PtTl₂F₆ (space group #164), +3% uniaxial strain parallel to [11̄00] by DFT (r2SCAN) -> strain averaged over the two transverse directions -1.045 %
Ba2ZnO3 (space group Immm), +2% uniaxial strain along [100] by hybrid DFT (HSE06) -> strain averaged over the two transverse directions -0.515 %
B4 magnesium selenide, -0.75% uniaxial strain parallel to [11̄00] by DFT-PBEsol -> strain averaged over the two transverse directions 0.277 %
AlGaPbBr₆ (space group #146), -0.5% uniaxial strain parallel to [112̄0] by r2SCAN+D3(BJ) -> strain averaged over the two transverse directions 0.140 %
Ag₁₂CuIn₃ (space group #123), +1.2% uniaxial strain parallel to [110] by DFT (r2SCAN) -> strain averaged over the two transverse directions -0.406 %
ordered Hg₀.₂Zn₀.₈Te (space group #160), +2% uniaxial strain parallel to [0001] by DFT (r2SCAN) -> strain averaged over the two transverse directions -0.477 %
EuAgTeF (space group #129), +3% uniaxial strain parallel to [110] by DFT-PBEsol -> strain averaged over the two transverse directions -1.095 %
BaScB₂O₆ (space group #148), -1% uniaxial strain parallel to [11̄00] by DFT (r2SCAN) -> strain averaged over the two transverse directions 0.373 %
Rh3NiGa2 (space group P-3m1), -1% uniaxial strain along [1-100] by DFT (r2SCAN) -> strain averaged over the two transverse directions 0.319 %
Cs₂KSnOF₅ (space group #107), -1.6% uniaxial strain parallel to [110] by hybrid DFT (HSE06) -> strain averaged over the two transverse directions 0.441 %
Y5Cu4Ga (space group P4/mmm), -1.2% uniaxial strain along [001] by DFT (r2SCAN) -> strain averaged over the two transverse directions 0.328 %
URuGa₅ (space group #123), +2.4% uniaxial strain parallel to [001] by DFT-PBEsol -> strain averaged over the two transverse directions -0.866 %
Fe₄CoIn₂ (space group #166), +1.5% uniaxial strain parallel to [0001] by DFT-PBEsol -> strain averaged over the two transverse directions -0.404 %
Os₂PO₅ (space group #141), -3% uniaxial strain parallel to [001] by DFT (r2SCAN) -> strain averaged over the two transverse directions 0.811 %
Sc₂VAsO₈ (space group #82), -1% uniaxial strain parallel to [001] by hybrid DFT (HSE06) -> strain averaged over the two transverse directions 0.233 %
C6H11NO2 (space group P-1), +1.5% uniaxial strain along [010] by r2SCAN+D3(BJ) (remark: doubtful: a label or description may not fit the structure that was computed) -> strain averaged over the two transverse directions -0.366 %
HfTaSnTe6 (space group P3m1), +1.5% uniaxial strain along [1-100] by r2SCAN+D3(BJ) -> strain averaged over the two transverse directions -0.399 %
Mo2GaC MAX phase (space group P63/mmc), -0.8% uniaxial strain along [0001] by DFT (r2SCAN) -> strain averaged over the two transverse directions 0.372 %
Nb₂CoCu (space group #139), +1.5% uniaxial strain parallel to [110] by DFT (r2SCAN) -> strain averaged over the two transverse directions -0.430 %
CsIrF6 (space group R-3m), +1.5% uniaxial strain along [0001] by DFT (r2SCAN) -> strain averaged over the two transverse directions -0.134 %
Ti₃Pt₂NiSi₃ (space group #156), +2% uniaxial strain parallel to [112̄0] by DFT (r2SCAN) -> strain averaged over the two transverse directions -0.552 %
Ti₂Rh₄Ni₂B (space group #139), +1% uniaxial strain parallel to [110] by DFT (r2SCAN) -> strain averaged over the two transverse directions -0.341 %
Ti₂Co₅NiAl₄ (space group #139), +0.5% uniaxial strain parallel to [001] by DFT (r2SCAN) -> strain averaged over the two transverse directions -0.187 %
Co₄Pd₃Ni₃ (space group #156), -2% uniaxial strain parallel to [112̄0] by DFT-PBEsol -> strain averaged over the two transverse directions 0.588 %
L10 AuCu, +0.8% uniaxial strain parallel to [110] by DFT (r2SCAN) -> strain averaged over the two transverse directions -0.335 %
ordered CeSeBr₀.₅Cl₀.₅ (space group #115), -1% uniaxial strain parallel to [001] by DFT-PBEsol -> strain averaged over the two transverse directions 0.254 %
ordered BaZn₃.₅Cd₀.₅ (space group #115), +2% uniaxial strain parallel to [110] by DFT (r2SCAN) -> strain averaged over the two transverse directions -0.970 %
famatinite Cu3SbS4 (space group I-42m), -1.6% uniaxial strain along [110] by DFT (r2SCAN) -> strain averaged over the two transverse directions 0.511 %
Ta2Mo2S7Te (space group P3m1), -0.5% uniaxial strain along [1-100] by r2SCAN+D3(BJ) -> strain averaged over the two transverse directions 0.099 %
C4H3N3 (space group Pc), +4.5% uniaxial strain along [001] by HSE06+D3 -> strain averaged over the two transverse directions -1.429 %
CaNiN (calcium nickel nitride) (space group #123), -1.6% uniaxial strain parallel to [001] by DFT (r2SCAN) -> strain averaged over the two transverse directions 0.256 %
MgPb₃S₂SeTe (space group #107), -0.8% uniaxial strain parallel to [110] by DFT (r2SCAN) -> strain averaged over the two transverse directions 0.268 %